{"compound": "wurtzite-type Al0.75Sc0.25N substituted with magnesium on 12.5% of the cation sites and compensating nitrogen vacancies on 4.17% of the nitrogen sites", "system": "stress-free, one quasi-random Al30Sc12Mg6N46 cell", "method": "r2SCAN", "ε_⊥^S (static, E ⊥ c)": 9.38, "static dielectric tensor component ε_33 at fixed strain": 13.34}
{"compound": "wurtzite GaN with Zn on 8.33% of the cation sites and Ti on 8.33% of the cation sites", "system": "stress-free, one quasi-random Ga40Zn4Ti4N48 cell", "method": "LDA", "remark": "not checked against measurements", "ε_⊥^S (static, E ⊥ c)": 10.71, "static dielectric tensor component ε_33 at fixed strain": 12.62}